Calculated properties

| Formula | Space group | Functional | Frequency of the lowest Γ-point optical mode (negative values denote imaginary frequencies) [cm⁻¹] |
|---|---|---|---|
| Sc₃NiCu₂ | P4/mmm, tetragonal | PET-OMat-S (machine-learned potential) | 90.36 |